First-principles data

With MACE-MPA-0 (machine-learned potential), we obtain for InGaO3 in R3c (on the lattice of BiGaO3) a shear modulus (VRH average) of 31.68 GPa, a VRH Young's modulus of 83.21 GPa, an elastic constant C11 of 156.0 GPa, an elastic constant C12 of 89.89 GPa, an elastic constant C13 of 17.99 GPa and an elastic constant C33 of 127.9 GPa.

With GGA-PBEsol, we obtain for molybdenum (Mo) (+1.6% biaxial strain in the (001) plane) a density of states within about 0.2 eV of the Fermi energy of 0.631 states/eV per atom, a mean Fermi velocity ⟨vF⟩ of 7.780 10⁵ m/s, a strain energy of 13.40 meV/atom and a mean in-plane stress (negative in compression) of 8.379 GPa.

With GGA-PBEsol, we obtain for a nanosheet of BrClO₂Sb₂ (+4.8% uniaxial strain in its plane, at right angles to a shortest lattice vector, other dimensions held) an EA of 4.9 eV.

With PET-MAD-S 1.6 (machine-learned potential), we obtain for W2S3Te in Pmn21 (remark: doubtful: it includes the strain energy of another functional's geometry) a formation energy of -0.7 eV per atom.

With GGA-PBEsol, we obtain for WMoN2 in Cc (-1% biaxial strain in the (001) plane) a density of states within about 0.4 eV of the Fermi energy of 0.404 states/eV per atom, a strain energy of 4.583 meV/atom and a mean in-plane stress (negative in compression) of -6.550 GPa.

Calculations on MoTaW₂ in Cmm2 with PET-OMat-S (machine-learned potential) (remark: without LO-TO splitting) yield a highest-frequency Γ mode without LO–TO splitting of 226 cm⁻¹.

With MACE-MPA-0 (machine-learned potential), we obtain for Rb3LiO2 in Pn-3m (remark: without LO-TO splitting) a highest-frequency Γ mode without LO–TO splitting of 300 cm⁻¹.

Calculations on BaSrScNbO6 in P4/nmm (-3.6% uniaxial strain along [110]) with PET-OMAD-S (machine-learned potential) yield a volume of 13 A^3/atom.

Calculations on RuNiAl4 in R-3m with DFT-LDA yield a density of states within about 0.2 eV of the Fermi energy of 0.546 states/eV per atom.

Calculations on TiNbGa2 in Pmmm (-2.25% biaxial strain in the (001) plane, other dimensions held) with DFT-LDA yield an avg. NN distance rNN of 2.706 Å, a shortest Ga nearest-neighbour distance of 2.694 Å and a d_max from Ga to its first coordination shell of 2.850 Å.

Calculations on HfNi₂Si₂ in I4/mmm (+2% biaxial strain in the (100) plane) with GGA-PBEsol yield a cell length c of 9.796 Å, a ρ_calc of 8.683 g cm⁻³, an avg. NN distance rNN of 2.380 Å, a shortest Hf nearest-neighbour distance of 2.867 Å, a d_max from Hf to its first coordination shell of 3.136 Å and an ε⊥ (normal to the (100) plane) of -2.147 %.

With DFT-LDA, we obtain for CdMgO₄Zn₂ in P3m1 (at 8 GPa) a relative volume change of -5.070 %.

With DFT-LDA, we obtain for aluminum phosphide (AlP) in R3̄m (at 12 GPa) a theoretical Eg (direct) of 0.529 eV. In experiments on AlP (F-43m) at ambient pressure, the smallest direct gap is 3.6 eV (298 K).

Calculations on Ba₃HfO₉Ti₂ in Pmm2 (+1.6% biaxial strain in the (001) plane, other dimensions held) with GGA-PBE yield a conduction-band effective mass of 0.86 m₀.

With GGA-PBE, we obtain for In2GaAs3 in Imm2 a frequency of the lowest Γ-point optical mode (negative values denote imaginary frequencies) of 51.95 cm⁻¹.

With HSE06@PBE, we obtain for MgO₆Zn₅ in P3m1 a theoretical E_gap of 2.8 eV.

Calculations on rock-salt HfB in Fm-3m with GGA-PBE yield a volume of 14 A^3/atom.

Calculations on potassium arsenide (K₃As) in P6₃/mmc (on the lattice of K3P) with PET-OMAD-S+D3(BJ) (machine-learned potential) yield a shear modulus (VRH average) of 10.24 GPa, a VRH Young's modulus of 26.28 GPa, an elastic constant C11 of 38.82 GPa, an elastic constant C12 of 16.94 GPa, an elastic constant C13 of 6.37 GPa and an elastic constant C33 of 45.17 GPa.

Calculations on AuBiNiSn in P3m1 with GGA-PBEsol yield a ρλ product along [001] of 15.20 10⁻¹⁶ Ω m².

Calculations on NaV2S4 in P2/m with GGA-PBE yield a formation energy of -1.0 eV per atom.

With GGA-PBE, we obtain for rhombohedral bismuth ferrite (+2% biaxial strain in the (0001) plane) (remark: doubtful) a theoretical E_gap of 1.0 eV.

Calculations on B₂CoNi₃ in Fmm2 with GGA-PBEsol yield a total magnetic moment per atom of 0.1 μ_B/atom.

With WC, we obtain for a sheet of Hf2ZrS6 an orientationally averaged effective hole mass (harmonic average) of 0.245 m₀.

With r²SCAN, we obtain for C₄GeSi₅ in Imm2 (-1.5% biaxial strain in the (001) plane) a density of states within about 0.2 eV of the Fermi energy of 0.083 states/eV per atom and a mean in-plane stress (negative in compression) of -5.442 GPa.

Calculations on silver nitrate (AgNO₃) in R3̄c with r²SCAN yield an orientationally averaged effective hole mass (harmonic average) of 2.321 m₀.

With TPSS, we obtain for germane (GeH₄) in Cmcm a theoretical E_gap of 0.0 eV.

Calculations on a sheet of TaSe2 with GGA-PBEsol yield a density of states within about 0.2 eV of the Fermi energy of 0.807 states/eV per atom.

With PET-OMat-S+D3(BJ) (machine-learned potential), we obtain for LuS₄V in I4₁/amd (-3% uniaxial strain along [110]) a strain energy of 1.303 meV/atom and a σ_uniaxial (tensile > 0) of -0.619 GPa.

Calculations on Ag₆GaSn in Pmm2 with GGA-PBEsol yield a d_max from Sn to its first coordination shell of 2.958 Å.

With PET-OMat-S (machine-learned potential), we obtain for CaGe4S5 in I4/mmm a frequency of the lowest Γ-point optical mode (negative values denote imaginary frequencies) of -126.9 cm⁻¹.

With GGA-PBE, we obtain for Al₂CoNi₂Ti in P3m1 (+3% biaxial strain in the (0001) plane) a volume of 13 A^3/atom.

With GGA-PBE, we obtain for AgAu₂ in Cmcm (+1% biaxial strain in the (001) plane) an a of 4.214 Å, a lattice parameter b of 12.49 Å, a cell length c of 4.094 Å, a ρ_calc of 15.47 g cm⁻³, an avg. NN distance rNN of 2.916 Å and a shortest Ag nearest-neighbour distance of 2.922 Å.